DFT-PBEsol run on Cd7HgS6Se2 (P3m1) (remark: doubtful: the gap is so narrow that the bands may be inverted) finished: mean electron effective mass = 0.06 m_e
DFT (LDA) run on C18H15NO2 (P21), 1.5 GPa finished: mean electron effective mass = 2.14 m_e
TASK run on Mg2 Mo1 O5 (Cmcm), 15 GPa finished: mean electron effective mass = 1.27 m_e
GLLB-SC run on MgPb4SSe4 (I4/m), at 1.5 GPa finished: mean electron effective mass = 0.23 m_e
LDA+U run on Pb2 S1 Se3 Zn2 (R3m) finished: mean electron effective mass = 0.68 m_e
r²SCAN+D3(BJ)-ATM run on Y3ScO6 (R3), +1.6% uniaxial strain along [0001] finished: mean electron effective mass = 1.70 m_e
mBJ run on Bi1 Nb1 O6 Pb2 (C2/m) finished: mean electron effective mass = 0.65 m_e
r²SCAN+D3(BJ) run on Br8 C10 N2 (P21/c), 3 GPa finished: mean electron effective mass = 1.66 m_e
HSE06+D3(BJ) run on C4H6N4O3Se2 (P-1), at the lattice parameters of C4H6N4O3S2 finished: mean electron effective mass = 2.15 m_e
MVS run on C6H4S4 (P-1), at 3 GPa (remark: doubtful) finished: mean electron effective mass = 2.17 m_e
DFT-PBEsol run on CaBi2O6 (P-31m), +1% biaxial strain in the (10-10) plane finished: mean electron effective mass = 0.33 m_e
SCAN+rVV10 run on trirutile-type MgTa2O6, biaxially strained by -3% in the (001) plane finished: mean electron effective mass = 1.35 m_e
hybrid DFT (HSE06) run on Al1 In1 Se2 (I-42d), 1 GPa finished: mean electron effective mass = 0.32 m_e
mBJ run on Al2 Ga1 N5 Tl2 (I-4m2) finished: mean electron effective mass = 0.12 m_e
DFT (r2SCAN) run on As2 Ba4 N1 P1 Zn2 (Pm), biaxially strained by -1% in the (001) plane finished: mean electron effective mass = 0.34 m_e
DFT (r2SCAN) run on Ca1 Cl6 Cs1 Sb1 (P312) finished: mean electron effective mass = 1.33 m_e